| crystal | system | theory | remark | highest harmonic wavenumber of the defect's atoms, with the host held [cm-1] | Bader charge of that F [e] |
|---|---|---|---|---|---|
| interstitial fluorine in amorphous InGaZnO4 quenched at 3 K/ps | total charge -1, fluoride configuration, F bonded 2.06 Å from one Zn and 2.08 Å from another | r²SCAN | a learned potential made the glass | 311 | -0.81 |